compound & symmetry & case & functional & result \\
\hline
Zr2SO3I4 & P1 & - & r2SCAN+D3(BJ) & CBM effective mass 2.08 m0 \\
AgCu2 & I4/mmm & (110) surface, 9.6 Å film & PBEsol & workfunction 4.49 eV \\
Heusler TiCo$_2$Al & - & Co-site Cu, 1 in 16 & r²SCAN & a-axis length 5.824 Å; average distance from the impurity site to the 8 nearest atoms 2.566 Å; relative change in mean atomic volume 1.282 % \\
Y$_4$Ni$_2$Si$_3$Ge & Cm, no. 8 & - & HSE06 & N(E) within ~0.4 eV of E$_F$ 0.396 states/eV per atom; spin polarization near E$_F$ 26.18 %; largest on-site spin moment 0.183 μB \\
Zr$_2$O & P4$_2$/mnm, no. 136 & - & PBEsol & ΔH$_f$ -1.88 eV atom⁻¹ \\
BaAu$_2$SnSeS$_3$ & P1, no. 1 & - & HSE06 & CBM effective mass 0.38 m0 \\
MnCoFe$_6$Pt$_2$Ni$_6$ & Cm, no. 8 & - & SevenNet-0 (machine-learned potential) & polycrystalline transverse sound velocity 2.124 km s⁻¹; Debye temperature derived from elastic moduli 311.5 K \\
Pb$_2$SSe (110) surface & I4$_1$/amd, no. 141 & 6.4 Å film & TASK & CBM depth below vacuum 3.66 eV \\
ScInW$_2$O$_8$ & P$\bar{3}$m1, no. 164 & - & LDA+U & calculated energy gap 2.96 eV \\
CaCu$_2$O$_3$ & Pmmn, no. 59 & - & LDA & N(E) within ~0.4 eV of E$_F$ 0.287 states/eV per atom \\
Na$_2$ScSbS$_4$ & P2/m, no. 10 & - & LDA & cell volume per atom 20.3 Å^3/atom \\
HfZr2Cu & P4/mmm & neutral Zr interstitial, 32-atom cell & SG4 & N(E) within ~0.4 eV of E$_F$ 1.012 states/eV per atom \\